Simulation summary

Q: What does optB88-vdW give for Sr₄Pd₄SbAs₃ (space group Imm2, orthorhombic) (remark: doubtful)?
A: The DOS near E_F (about ±0.4 eV) is 0.676 states/eV per atom.